Simulation summary

manganese mercury selenide (MnHgSe2) [R-3m, rhombohedral]; DFT-PBEsol; lattice constant a 3.354 Å; lattice constant c 26.47 Å; density 7.986 g/cm³; mean distance to the nearest neighbour 2.658 Å